First-principles data

Task: estimate the DFT (r2SCAN) result for La₃O₆Sc (Cmc2₁, #36).
Answer: oxygen 2p occupation number per atom 4.8 and barycentre of the filled part of the O 2p band referenced to the valence band edge E_v -1.22 eV